DFT results

According to HSE06, a neutral Y-on-Sc antisite (Y_Sc) in monoclinic YScAl2N4 in C2/m, monoclinic (32-atom supercell, elemental reference states) (remark: doubtful: it includes the strain energy of another functional's geometry) has a defect formation energy of 1.2 eV.